| Compound | Symmetry | Case | Functional | Remark | Static k value | experimental value |
|---|---|---|---|---|---|---|
| MgK2ZnH5F | I4mm | - | DFT (PBEsol) | doubtful | 11.5 | - |
| KY2NbO6 | R3 | - | r2SCAN meta-GGA | - | 14.6 | - |
| Ba4SbICl4 | Cm | +1.5% uniaxial strain along [010] | DFT (PBEsol) | - | 10.0 | - |
| Ba3MoO6 | C2/m | +0.75% biaxial strain in the (001) plane | r2SCAN meta-GGA | - | 40.2 | - |
| Al3GaO6 | Pc | +1% uniaxial strain along [010] | DFT (PBEsol) | - | 13.4 | - |
| cadmium gallate | P-42m | - | r2SCAN meta-GGA | - | 7.6 | - |
| BeZnSi2Sb4 | I-4 | - | DFT (PBEsol) | doubtful | 15.9 | - |
| Al3BAs4 | Pmm2 | - | DFT (PBEsol) | doubtful | 12.3 | - |
| NaYSeTe | I2_12_12_1 | -0.8% biaxial strain in the (001) plane | r2SCAN meta-GGA | - | 9.1 | - |
| Sb2SO6 | C2/c | -1.5% biaxial strain in the (010) plane | DFT (PBEsol) | - | 21.7 | - |
| NaYOsH6 | F-43m | at 8 GPa | DFT (PBEsol) | - | 10.5 | - |
| BeZn3SeTe3 | Pmm2 | - | r2SCAN+D3(BJ) | - | 9.9 | - |
| K3Cu2AgC6 | C2/m | - | r2SCAN+D4 | - | 5.9 | - |
| LiCuSc2Se4 | I-42m | - | DFT (PBEsol) | - | 9.7 | - |
| Cs2HfCl4Br2 | C2/m | - | DFT (PBEsol) | - | 8.2 | - |
| InAlO3 | R-3 | - | DFT (PBEsol) | - | 12.1 | - |
| alpha-tellurium dioxide | P4_12_12 | - | r2SCAN meta-GGA | - | 21.2 | static permittivity 23.44 (single crystal) |
| CaGa2SiN4 | I-42m | at 6 GPa | DFT (PBEsol) | - | 11.9 | - |
| BeCdO2 | P-4m2 | - | PBEsol+D3(BJ)-ATM | doubtful | 12.0 | - |
| BaSr2CaO4 | Cmmm | - | r2SCAN meta-GGA | - | 21.2 | - |
| CsK2Cu3As2 | R-3m | at 4 GPa | r2SCAN meta-GGA | doubtful | 10.7 | - |
| NiAs-type magnesium sulphide | - | - | r2SCAN meta-GGA | - | 13.1 | MgS (rock salt, Fm-3m): static permittivity 11 |
| wurtzite magnesium selenide | P6_3mc | +1.5% biaxial strain in the (11-20) plane, other dimensions held | r2SCAN meta-GGA | - | 6.9 | - |
| beta-TaNO | P21/c | +1% biaxial strain in the (001) plane | DFT (PBEsol) | - | 27.3 | - |
| BaIn2O4 | P2_1/m | - | DFT (PBEsol) | - | 13.5 | - |
| BeInAlSe4 | I-4 | - | DFT (PBEsol) | - | 10.1 | - |
| BaSrCaF6 | Imm2 | - | r2SCAN meta-GGA | - | 7.9 | - |
| CdIn2GeO6 | R3 | - | r2SCAN meta-GGA | - | 13.3 | - |
| BaO3 | Aea2 | - | DFT (PBEsol) | - | 10.2 | - |
| Ca4AlGa3O10 | Fmm2 | - | r2SCAN meta-GGA | - | 11.8 | - |
| alpha-PbO2-type stannic oxide | - | +1.6% biaxial strain in the (001) plane | DFT (PBEsol) | doubtful | 13.5 | unstrained SnO2 (P42/mnm): static permittivity 9 (ceramic) |
| Cs2LiTlCl6 | Fm-3m | +0.5% biaxial strain in the (001) plane | r2SCAN meta-GGA | - | 15.4 | - |